{"compound": "VRh8 intermetallic", "space_group": "I4/mmm", "system": "(211) surface", "method": "r²SCAN", "work function [eV]": 4.63}
{"compound": "(211)-oriented cubic MoBaO3 surface", "method": "r²SCAN", "work function [eV]": 3.30}
{"compound": "chromium molybdenum oxide CrMoO4", "space_group": "Cmmm", "system": "(010) surface", "method": "r²SCAN", "work function [eV]": 5.15}
{"compound": "palladium indium silicide Pd4InSi", "space_group": "Pnma", "system": "(114) surface", "method": "GGA-PBEsol", "work function [eV]": 4.82}
{"compound": "(0001)-oriented Mn5Si3-type Zr5Si3 surface", "method": "r²SCAN", "work function [eV]": 3.24}
{"compound": "V7W2Mo2 intermetallic", "space_group": "C2/m", "system": "(10-1) surface", "method": "r²SCAN", "work function [eV]": 4.41}
{"compound": "LaNiAs2", "space_group": "P4/nmm", "system": "(112) surface, no spin", "method": "r2SCAN+rVV10", "work function [eV]": 3.57}
{"compound": "tantalum iron germanide TaFeGe", "space_group": "Pnma", "system": "(013) surface", "method": "r²SCAN", "work function [eV]": 4.40}
{"compound": "MnZnGe", "space_group": "Cmcm", "system": "(001) surface", "method": "r²SCAN", "work function [eV]": 4.22}
{"compound": "(100)-oriented MgCu4Sn-type Ni4MgLa surface", "method": "r²SCAN", "work function [eV]": 3.76}
{"compound": "Zr2Zn intermetallic", "space_group": "I4/mmm", "system": "(105) surface", "method": "r²SCAN", "work function [eV]": 3.78}
{"compound": "Th2OsSn intermetallic", "space_group": "Fm-3m", "system": "(110) surface", "method": "r2SCAN+rVV10", "work function [eV]": 2.93}
{"compound": "(101)-oriented L10 PtNi surface", "method": "r²SCAN", "work function [eV]": 4.99}
{"compound": "cobalt aluminum silicide Co2AlSi", "space_group": "Fm-3m", "system": "(110) surface", "method": "r²SCAN", "work function [eV]": 4.80}
{"compound": "titanium rhenium silicide TiReSi", "space_group": "P-62m", "system": "(10-10) surface", "method": "r²SCAN", "work function [eV]": 4.44}
{"compound": "MnFe4Ga intermetallic", "space_group": "P-1", "system": "(001) surface", "method": "r²SCAN", "work function [eV]": 3.79}